First-principles data

Crystal  Space group  System  Functional  Remark  Result
chlorine-passivated Si(100)-2×1 surface with one chlorine atom on each dimer atom  -  etch step (*Si)2(*SiCl)SiCl → the surface without it + SiCl2(g) (SiCl2 leaving, with its neighbour's Cl; doped with P; P in place of a subsurface Si, two bonds from the site), A$_{cell}$ = 1.18 nm²  r²SCAN+rVV10  this method missed its lab check on desorption; a state is metallic, and so sensitive to the k-mesh; for the first to leave a perfect terrace; for very heavy doping, and the dopant's effect is uncertain by about 0.1 eV  reaction energy for infinitely separated products 4.89 eV
bare monoclinic HfO2(001)  -  Cl atom (bonded to Al, and to 2 Hf of the surface; Cl-Al 2.39 Å, Cl-surface Hf 2.53 to 2.80 Å) of intact adsorbed AlCl3, coverage 0.95 per nm²  PBEsol ΔSCF on r²SCAN+rVV10 geometries  its lab check passed, but had no case like this; the surface is metastable, as it has a lower form; at best metastable, as a reacted form is lower  E$_B$(Cl 2p3/2) (adsorbate-free surface E$_{vac}$ = 0, calibrated to one experimental line) 204.79 eV
MgZn3Se4  P-43m  Sb on Se's site, an ordered alloy, with the pure elements as reservoirs  rev-vdW-DF2 with HSE06 band edges  not checked against measurements  defect formation energy at mid-gap 2.81 eV; favoured charge state with the Fermi energy at the middle of the band gap -1 e
baddeleyite (zirconia)  -  substitutional Sc impurity at the Zr site neighboring a substitutional Sc impurity at the Zr site, in the q = 0 charge state  DFT (r2SCAN)  such values missed their lab check  O 1s binding energy shift from the defect-free crystal in the initial-state approximation, for one atom 3.0 Å from the defect centre (lower value of 2 site types at this distance) -0.35 eV; initial-state O 1s core-level shift (CLS, binding-energy scale) from pristine bulk for one atom in the shell 3.0 Å from the defect center, higher in value of the shell's 2 site classes -0.16 eV; initial-state O 1s core-level shift ΔE$_B$ with respect to the perfect crystal for the atom at 3.2 Å from the defect centre -0.14 eV; initial-state O 1s core-level shift ΔE$_B$ with respect to the perfect crystal for the atom at 3.7 Å from the defect centre -0.11 eV; initial-state O 1s core-level shift ΔE$_B$ with respect to the perfect crystal for the atom at 3.9 Å from the defect centre -0.15 eV; initial-state O 1s core-level shift ΔE$_B$ with respect to the perfect crystal for the atom at 4.0 Å from the defect centre 0.02 eV
V at the coincidence interface of Mo(001) with TiN(001)  -  substituting for Mo 3.1 Å from the interface plane, one solute atom per 0.79 nm², matched at 8:9 surface cells, rotated by 45°, TiN strained by -0.7% and -0.7%  DFT (r2SCAN)  not checked against measurements; an idealized interface, with no sites tried inside the TiN  E$_{seg}$ relative to a substitutional site in bulk Mo (negative if bound) 0.12 eV
an O vacancy in amorphous In-Si-Zn oxide (In:Si:Zn = 3:1:2)  -  -  DD-PBE0  a learned potential made the glass; not checked against measurements; in r2SCAN it would probably ionise first at most sites; a larger cell would probably lower r2SCAN's barrier at most sites  site-to-site spread (SD) of the lowest single-jump vacancy barrier, q = 0 0.78 eV
InGaZnO4  P2/m  Mg on Zn's site next to Zn on Ga's site, with its cations ordered, net spin 1 μB at charge 0 and 0 μB at charge -1  HISS + one-dimensional multiphonon theory with HSE06 coupling  other routes probably dominate; such values missed their lab check badly, and real capture can be far faster  direct multiphonon electron capture cross-section at room temperature, charge state 0 8.8e-23 cm²
nonpolar orthorhombic Pbcn polymorph of HfO$_2$ at cation fractions of 6.25% Al and 6.25% V  -  cell and ions relaxed to zero stress, single Hf$_{28}$Al$_2$V$_2$O$_{64}$ SQS cell  r²SCAN+rVV10  -  cell volume normalized per cation site 35.21 Å³
amorphous Si3N4 with 4.3 NH2 and 4.3 NH per nm²  -  band of the symmetric N-H stretch of NH2 bonded to Si (2 modes per cell) at the reacting site before the step N-H* + HfCl4 → N-HfCl3* + HCl, 1.2 nm² cell  r²SCAN+rVV10  such values missed their lab check in r2SCAN+rVV10; one small patch, and a learned potential made the glass  ω$_{harm}$ (lowest mode of the band) 3476 cm-1; harmonic wavenumber of the highest mode in the band 3501 cm-1
amorphous In-Ga oxide (In:Ga = 1:5)  -  O atom (neighbours Ga at 1.84 Å (which has 4 O), Ga at 1.89 Å (4 O), In at 2.20 Å (5 O); 2.44 Å from the defect) at an O vacancy (charge +2; the missing O was bonded to 3 Ga; nearest metals Ga at 2.1 Å, Ga at 2.6 Å, Ga at 2.7 Å, Ga at 3.1 Å and Ga at 3.4 Å), 1 eV broadening, energy scale calibrated to ZnO's measured peak  LAK with a full core hole on r²SCAN geometries  not checked against measurements; a learned potential made the glass; includes a lasting rearrangement of the glass  O K-edge XAS peak cross-section (1st of 3 peaks) 1.63 Mb; oxygen K-edge photoabsorption cross section at peak 2 of 3 0.85 Mb; maximum cross-section of the 3rd of 3 peaks in the O K-edge absorption spectrum 0.43 Mb
SiC  F-43m  S on Si's site at the intrinsic stacking fault on (111), charge 0, relative to its site in the bulk  PBEsol on rescaled r²SCAN geometries (VASP)  not checked against measurements; a lower structure may be missing  segregation energy in a hexagonally stacked layer 0.3 Å from the fault centre towards the cation face 0.103 eV; relative energy of the site in a hexagonally stacked layer 2.2 Å from the fault centre towards the anion-terminated face 0.185 eV; E$_{site}$ (cubic stacking, 4.7 Å from the fault midplane toward the anion face) 0.062 eV
HfZrO4  Pc  Sc on Hf's site next to interstitial H, an ordered alloy, in its lowest form at each charge  DFT (r2SCAN)  not checked against measurements  relaxation volume in charge state +1 with the Fermi level at the valence band maximum 2.0 Å³; charge-state +1 relaxation volume, Fermi level pinned to the conduction band edge 4.1 Å³
Zr$_2$Al$_2$O$_7$ (amorphous)  -  one Ne atom, at one cell's bottleneck, in a ring of 4 Al, 1 Zr and 5 O atoms, centred 1.46 Å from the nearest atom of the undisturbed glass, closest contact Ne to O 2.18 Å  rev-vdW-DF2 on r²SCAN+rVV10 geometries  not checked against measurements; a learned potential made the glass; bonds of the glass change  permeation activation energy E$_P$ (maximum along the most favorable pathway through the glass, measured from the free gas) 3.05 eV; diffusion barrier (highest point on the lowest-barrier path through the glass, relative to the lowest-energy site) 2.60 eV
CNH* → CN* + H* step on the (001) face of Al/Cu-terminated η2-CuAl, indexed with b < c < a  -  -  RPBE//rev-vdW-DF2  -  activation energy from the adsorbed reactant 0.62 eV
amorphous In-Ga-Zn oxide (In:Ga:Zn = 1:3:6)  -  O atom (bonded to 1 In and 3 Zn; 2.99 Å from the defect) at an O vacancy with one H 4.2 Å away (charge -1; as H on metal; the missing O was bonded to 1 Ga and 3 Zn; the metals nearest to the vacant site are Zn at 1.4 Å, Zn at 1.4 Å, Zn at 1.6 Å, Zn at 3.4 Å and Zn at 3.4 Å)  DFT (r2SCAN)  not checked against measurements; a learned potential made the glass; metals trap two of the electrons, and in HSE06 such forms are almost never as stable as charge +1; without the cell's charged background, about 0.2 eV higher per unit of positive charge; with the core hole its sign may differ  initial-state O 1s binding energy relative to the average for oxygen in the defect-free film -0.26 eV; initial-state oxygen 1s core-electron binding energy minus that of the same atom without the defect -0.46 eV
amorphous indium zinc oxide with an atomic In:Zn ratio of 1:3  -  O atom (bonded to 3 Zn at 1.87 to 1.90 Å), quenched structure 6, no defects  DFT (r2SCAN)  such values missed their lab check; a learned potential made the glass  ¹⁷O quadrupolar coupling constant C_Q 4.19 MHz; asymmetry parameter η of the electric field gradient tensor 0.72